Calculated properties

RbBiZnTe3 (P21/m) by r2SCAN+rVV10 => absolute value of eQV_zz/h at the bismuth nucleus 64.3 MHz, highest nuclear quadrupole resonance frequency of bismuth 10.5 MHz, principal component of the electric field gradient at the zinc site -1.60 ×10²¹ V/m², (V_xx − V_yy)/V_zz at the Zn site 0.19, absolute value of eQV_zz/h at the zinc nucleus 4.72 MHz, highest nuclear quadrupole resonance frequency of zinc 1.41 MHz
K2CrF8 (C2/m) by r2SCAN => absolute value of eQV_zz/h at the chromium nucleus 36.3 MHz, highest nuclear quadrupole resonance frequency of chromium 18.2 MHz
C4H14Cl2N2O6Zn (C2/c) by r2SCAN+rVV10 => absolute value of eQV_zz/h at the zinc nucleus 9.35 MHz, highest nuclear quadrupole resonance frequency of zinc 2.61 MHz, principal component of the electric field gradient at the chlorine site 10.4 ×10²¹ V/m², (V_xx − V_yy)/V_zz at the Cl site 0.14, absolute value of eQV_zz/h at the chlorine nucleus 20.5 MHz, highest nuclear quadrupole resonance frequency of chlorine 10.3 MHz
Sr4GaSb4 (P42/nmc) by r2SCAN+rVV10 => absolute value of eQV_zz/h at the gallium nucleus 2.48 MHz, highest nuclear quadrupole resonance frequency of gallium 1.24 MHz, principal component of the electric field gradient at the antimony site 22.8 ×10²¹ V/m², (V_xx − V_yy)/V_zz at the Sb site 0.13, absolute value of eQV_zz/h at the antimony nucleus 299 MHz, highest nuclear quadrupole resonance frequency of antimony 89.3 MHz
Ca2PdPt3Zn4 (P-4m2) by r2SCAN => absolute value of eQV_zz/h at the palladium nucleus 154 MHz, highest nuclear quadrupole resonance frequency of palladium 46.3 MHz
Sc5MgGa3 (P63/mcm) by r2SCAN => absolute value of eQV_zz/h at the gallium nucleus 15.6 MHz, highest nuclear quadrupole resonance frequency of gallium 7.89 MHz
K2LaPu3O12 (C2/m) by r2SCAN+U => absolute value of eQV_zz/h at the lanthanum nucleus 83.8 MHz, highest nuclear quadrupole resonance frequency of lanthanum 17.8 MHz
HfNbGa6 (P4/mmm) by r2SCAN => absolute value of eQV_zz/h at the niobium nucleus 50.4 MHz, highest nuclear quadrupole resonance frequency of niobium 8.40 MHz
Hf3GeB (Cmcm) by r2SCAN => absolute value of eQV_zz/h at the boron nucleus 0.426 MHz, highest nuclear quadrupole resonance frequency of boron 0.214 MHz
Sr2NiSbO6 (I4/m) by r2SCAN+U => absolute value of eQV_zz/h at the nickel nucleus 5.87 MHz, highest nuclear quadrupole resonance frequency of nickel 2.93 MHz, principal component of the electric field gradient at the antimony site -8.90 ×10²¹ V/m², (V_xx − V_yy)/V_zz at the Sb site 0.00, absolute value of eQV_zz/h at the antimony nucleus 117 MHz, highest nuclear quadrupole resonance frequency of antimony 35.1 MHz
Hf2ZrCo (P4/mmm) by r2SCAN => absolute value of eQV_zz/h at the zirconium nucleus 0.943 MHz, highest nuclear quadrupole resonance frequency of zirconium 0.283 MHz, principal component of the electric field gradient at the cobalt site -1.72 ×10²¹ V/m², (V_xx − V_yy)/V_zz at the Co site 0.00, absolute value of eQV_zz/h at the cobalt nucleus 17.5 MHz, highest nuclear quadrupole resonance frequency of cobalt 3.75 MHz
Ba2LaPt4Sn3 (P-4m2) by r2SCAN => absolute value of eQV_zz/h at the lanthanum nucleus 104 MHz, highest nuclear quadrupole resonance frequency of lanthanum 22.3 MHz
CuNiS2 (P-4m2) by r2SCAN => absolute value of eQV_zz/h at the nickel nucleus 2.03 MHz, highest nuclear quadrupole resonance frequency of nickel 1.03 MHz, principal component of the electric field gradient at the sulfur site 2.54 ×10²¹ V/m², (V_xx − V_yy)/V_zz at the S site 0.47, absolute value of eQV_zz/h at the sulfur nucleus 4.26 MHz, highest nuclear quadrupole resonance frequency of sulfur 2.21 MHz
Cs2NiAs2 (Cmcm) by r2SCAN+rVV10 => absolute value of eQV_zz/h at the arsenic nucleus 138 MHz, highest nuclear quadrupole resonance frequency of arsenic 68.9 MHz
Li3CaVN3 (R-3) by r2SCAN => absolute value of eQV_zz/h at the calcium nucleus 1.43 MHz, highest nuclear quadrupole resonance frequency of calcium 0.306 MHz, principal component of the electric field gradient at the vanadium site 10.1 ×10²¹ V/m², (V_xx − V_yy)/V_zz at the V site 0.00, absolute value of eQV_zz/h at the vanadium nucleus 12.8 MHz, highest nuclear quadrupole resonance frequency of vanadium 2.73 MHz
K2Ni2PuS4 (C2/m) by r2SCAN => absolute value of eQV_zz/h at the nickel nucleus 17.0 MHz, highest nuclear quadrupole resonance frequency of nickel 8.52 MHz